First-principles data

AM05 run on BiAgSeS [P3m1] finished: enthalpy of formation = -0.23 eV per atom
optB88-vdW run on tetragonal CaMgPtGe₂ [I-4m2, No. 119] finished: enthalpy of formation = -0.68 eV per atom